Within LAK on r2SCAN geometries, a Zn atom (bonded to 4 O; 3.66 Å from the defect) at interstitial H (charge -1; as a hydroxyl; nearest metals Ga at 2.6 Å, Ga at 2.6 Å, Zn at 3.1 Å, Zn at 3.1 Å and Zn at 3.2 Å) in a-InGaZnO4 obtained at a quenching rate of 3 K ps⁻¹ (remark: such values missed their lab check; a learned potential made the glass; metals trap two of the electrons, and in HSE06 such forms are almost never as stable as charge +1; includes a lasting rearrangement of the glass) is found to have an electric quadrupole interaction constant C_Q(⁶⁷Zn) of 9.1 MHz.

Within RPBE at r2SCAN's lattice, the As_Si-N_O complex in alpha-quartz SiO2 (P3221, trigonal) (charge state +1, C1 symmetry) is found to have a N–Si bond length at the defect of 1.771 angstrom.